Calculated properties

compound	space group	system	functional	remark	result
gaseous GeH3(NMe2)	-	name: (dimethylamino)germane	G0W0@ωB97X-D3(BJ)//ωB97X-D3(BJ)	not checked against measurements	ionisation energy of occupied level 10, counted from the highest, degenerate levels grouped 20.6 eV; ionisation energy of occupied level 11, counted from the highest, degenerate levels grouped 22.9 eV; ionisation energy of occupied level 12, counted from the highest, degenerate levels grouped 27.6 eV
AlN	-	germanium–vacancy defect pair (Ge_Al–V_N), N↑ − N↓ equivalent to 0 μB at q = +2 and 1 μB at q = +1	r2SCAN meta-GGA	such barriers missed their lab check, and real ones can be far lower	electron capture barrier from Marcus theory (initial charge state +2) 0.66 eV; classical hole trapping barrier from configuration-coordinate potential energy curves, defect charge +1 before capture 0.83 eV; Marcus barrier for hole capture in charge state +1 0.52 eV
an extra Ga atom in amorphous Y2O3	-	charge +3, Fermi level at mid-gap, mean over cells' lowest sites	DD-PBE0 on r²SCAN geometries	not checked against measurements; a learned potential made the glass	solution energy relative to an isolated Ga atom -4.49 eV
gas-phase dissociative ionization e⁻ + InMe2(OAc) → InMe2 + OAc⁺ (rearranged) + 2 e⁻	-	-	CCSD(T)//ωB97X-D3(BJ)	not checked against measurements	0 K thermochemical limit for the reaction 12.36 eV
*HCOOH → *COOH + *H on CH₂CHCH₂*-precovered Rh(211), 2.8 CH₂CHCH₂* nm⁻²	-	surface cell area 1.07 nm²	RPBE//rev-vdW-DF2	the layer rearranges into a higher form than its reference, and a lower one may exist	reverse activation energy relative to the separately adsorbed products 0.95 eV; ΔEa,app (covered − clean), with gas-phase reference states 0.92 eV
an O vacancy holding one H in amorphous In-Al oxide (In:Al = 2:1)	-	mean over sites	r2SCAN meta-GGA	a learned potential made the glass; not checked against measurements; the RPA puts such levels lower in energy; some of its traps are shallow in r2SCAN, and may ionise in a larger cell; at some sites another trap is over 1 eV lower	(+/−) CTL below the CBM -0.83 eV; depth of the ε(+1/-1) transition level below the CBM, after any downhill hop at each charge -0.92 eV
regular Si-O bond near the interface of orthorhombic Hf₀.₅Zr₀.₅O₂(100) on amorphous SiO₂	-	0.6 Å into the amorphous SiO2 from interface 1, total charge 0, reaction: among the atoms of Si-O + NH3, a step that breaks Hf-O, Hf-O and N-H and forms Hf-O and O-H	r²SCAN+rVV10	one path at one site in one model; a more direct path may be much lower; not checked against measurements	energy of the transition state with respect to the neutral site plus free NH₃ 0.91 eV
attack of H₃PO₄ on Sn(CH₃)(OH)₂-OSn(OH)₂CH₃ (a cluster representing a tin-oxo resist) that breaks the Sn–O bond in water	-	3 additional explicit H₂O, etchant at 1 mol L⁻¹, path starting with binding of the new group at the metal center	PBE0-D3(BJ)/SMD//B3LYP-D4	this method missed its lab check; a deeper minimum may come first, from which it would be higher; rough, as its top isn't a saddle; the metal has fewer neighbors than in many solids, so may react far more easily than its film; the metal may hold too few waters; ωB97M-V's barriers on metals are below measured ones; forms with a further bridge, which can be much lower, were left out	ΔG‡(25 °C, largest rise from reactants or any earlier minimum) 33.4 kJ/mol; common logarithm of the transition-state theory (TST) rate per bond per second in 1 molar etchant at 25 °C 6.9
low-k organosilicate glass (SiCOH) with a 1:1 CH3:Si ratio (Si₂₂C₂₂O₃₃H₆₆ supercell)	-	reaction Si-O + H2S → Si-SH + H-O of one molecule with one Si-O bond, one typical bond, r = 1.62 Å, θ(Si–O–Si) = 148°, nearest neighbors of attacked Si: 3 O and 1 C, of leaving O: 2 Si	rev-vdW-DF2 on r²SCAN+rVV10 geometries	the same calculation in r2SCAN+rVV10 missed its lab check on reaction energies; the glass is a bond-switching model	energy of the product minus that of the free molecule plus the empty glass 0.81 eV
monoclinic Ga₂O₃	-	nitrogen–vacancy defect pair (N_O–V_Ga), Ga site with 4 O neighbours at a mean 1.84 Å and O site with 3 Ga neighbours at a mean 1.87 Å, magnetic moment 1 μ_B at q = -1 and 0 μ_B at q = -2, metastable configuration at q = -2	r2SCAN meta-GGA	one charge is never the lowest (negative U); a lower electronic state was found; the host also self-traps holes; from an extrapolated curve; such barriers missed their lab check, and real ones can be far lower	classical hole trapping barrier from configuration-coordinate potential energy curves, defect charge -2 before capture 0.60 eV
a-InGaZnO (In:Ga:Zn = 2:3:1)	-	Ga atom (bonded to 4 O; 3.74 Å from the defect) at an O vacancy (charge +2; the missing O was bonded to 1 In and 2 Ga; nearest metals Ga at 2.0 Å, In at 2.0 Å, Ga at 3.0 Å, Ga at 3.1 Å and Ga at 3.5 Å)	LAK on r²SCAN geometries	such values missed their lab check; a learned potential made the glass	C_Q(⁷¹Ga) -18.9 MHz
exchange reaction Al(CH₃)₂Cl(g) + TiCl₄(g) → Al(CH₃)Cl₂(g) + Ti(CH₃)Cl₃(g)	-	-	ωB97X-D3(BJ)	-	entropy change of the reaction at 298 K and 1 bar 9.2 J/(mol K); zero-point energy difference (products minus reactants) -0.6 kJ/mol
unmodified tantalum (110)	-	ordered monolayer of the carboxylic acid C7H5F9O2 (R-COOH → RCOO* + ½ H2, R = 1H,1H,2H,2H-perfluorohexyl), 3.26 × 10¹⁴ molecules/cm², 1 per cell	rev-vdW-DF2	this kind of calculation missed its lab check; such tilts were far too large; a carboxylate has bent over, and binds through its carbon too	tilt angle of the tails relative to the surface normal 42 deg
amorphous Ga-Zn-O with Ga:Zn = 2:1	-	O atom (bonded to 2 Ga and 1 Zn at 1.83 to 1.92 Å), melt-quench model no. 4, without defects	r2SCAN meta-GGA	such values missed their lab check; a learned potential made the glass	C_Q (e²qQ/h) of ¹⁷O 3.07 MHz; quadrupolar asymmetry parameter ηQ 0.22
initially bare Ru(10-10), after adsorbing 2.2 Cl per nm²	-	0.92 nm² cell	r²SCAN+rVV10	from a provisional projection; its electronic state is in doubt; r2SCAN+rVV10's magnetism here may be an artefact	mean ICOHP of the intact Ru–Ru back bonds before modification, for surface Ru bonded to 1 Cl of the added atoms -1.64 eV; mean ICOHP of the intact Ru–Ru back bonds after modification, for surface Ru bonded to 1 added Cl -1.55 eV
CoReB	Pnma	-	RPBE	not checked against measurements; the lattice has imaginary phonons at 295 K in one or more functionals	ρ₀λ product along a (constant mean free path approximation) 24.0 ×10⁻¹⁶ Ω m²; ρ₀λ product along b (constant mean free path approximation) 8.77 ×10⁻¹⁶ Ω m²; ρ₀λ product along c (constant mean free path approximation) 18.5 ×10⁻¹⁶ Ω m²; product of bulk resistivity and electron mean free path, averaged over current directions, with constant mean free path 14.3 ×10⁻¹⁶ Ω m²
BCl₃ adsorbed on the clean Nb(110) surface	-	coverage 0.81 per nm², reacted: split into BCl (on Nb) and 2 × Cl (on Nb), 2 B-Cl bonds opened	r²SCAN+rVV10	this method missed its lab check; other products may be lower	reaction energy for chemisorption from the gas, with reaction at the surface (negative = exothermic) -5.35 eV
diamond cubic Si	Fd-3m	Sb on Si's site next to interstitial C, net spin 1 μB at charge 0 and 0 μB at charge -1	HSE06 + one-dimensional multiphonon theory	such values missed their lab check badly, and real capture can be far faster	electron capture cross-section σn at room temperature via direct multiphonon emission, defect charge q = 0 before capture 1.9e-14 cm²; electron capture cross-section σn at 150 K via direct multiphonon emission, defect charge q = 0 before capture 2.1e-14 cm²; electron capture cross-section σn at 450 K via direct multiphonon emission, defect charge q = 0 before capture 1.6e-14 cm²; direct multiphonon electron capture coefficient at room temperature for the defect in charge state 0 4e-07 cm³/s; Eσ for electron capture near 300 K, initial charge state q = 0 -0.01 eV
the reaction Si3H8* → SiH3SiH2SiH2* + H* on Si-terminated IrSi(011) (axes b < a < c) precovered with 2.5 CH2CHCH2 per nm²	-	1.57 nm² cell	harmonic transition-state theory on RPBE//rev-vdW-DF2	the saddle has no imaginary mode on a rigid slab; the layer rearranges into a higher form than its reference, and a lower one may exist; any barrier to entering the layer is left out; the saddle is mainly another motion than the bond's breaking	log10 of the reactive sticking coefficient at 300 °C, neglecting site blocking by the layer -14.9
bare (-111) surface of monoclinic ZrO₂	-	reaction Zr(SCH3)4* + 4 H* (on O) → Zr vacancy holding 4 H + Zr(SCH3)4(g) at a top Zr atom (originally bonded to 6 O), 1.33 nm² surface cell	rev-vdW-DF2//r²SCAN+rVV10	not checked against measurements; a state may be metastable	E_des of the etch product 4.43 eV
WSe₂	-	PKA on the W sublattice, 2H polytype (6 Se neighbours), 150-atom box at 0 K on the r2SCAN+rVV10 lattice, knock-on aimed ~3° off one bond, into its partner, 3° from head-on at a bonded neighbour, 131° from the c axis, clearing the Se atom 2.5 Å ahead by 0.1 Å, single 17.2 eV knock-on run	r²SCAN molecular dynamics	-	number of selenium vacancies remaining 1; number of tungsten vacancies remaining 0.00; final N_int + N_off-site + N_antisite 1; number of replacement atoms (excluding antisites) 0.00; distance between the initial and final positions of the primary knock-on atom (PKA) 0.2 Å
Au	Fm-3m	substitutional Co on the Au site at the 1/2⟨110⟩ 60° dislocation, slip vector 1/2⟨110⟩ on (111), line sense along ⟨110⟩, one defect per 8.7 Å of dislocation length	r²SCAN on PBEsol geometries	this method missed its lab check in other metals	defect–dislocation interaction energy, with attraction counted as positive 0.09 eV
hydroxylated monoclinic HfO2(-111), with 2.3 terminal OH and 2.3 bridging OH per nm²	-	band of the skeletal bend at CH bonded to two C (the 2nd highest in wavenumber of 3 such; one mode per cell) at the reacting site after the step OH* + aniline → NHPh* + H2O, 1.3 nm² cell	rev-vdW-DF2	not checked against measurements; the product may have lower forms	integrated IR absorption intensity per cell, polarised along the surface normal 0.6 km/mol
Zn on Hf's site near the interface of amorphous HfO2 on amorphous In3GaZn2O8	-	2.0 Å into the amorphous HfO2 from interface 1, at a site bonded to 8 O, Fermi level at the VBM of amorphous In3GaZn2O8, against hcp Zn and hcp Hf	HISS	one site in one model; includes a wider rearrangement of the stack; not converged with the cell's size; a hybrid's energy for a metal is a doubtful reference; not checked against measurements	formation energy of the -1 charge state 11.46 eV; formation energy of the -2 charge state 13.29 eV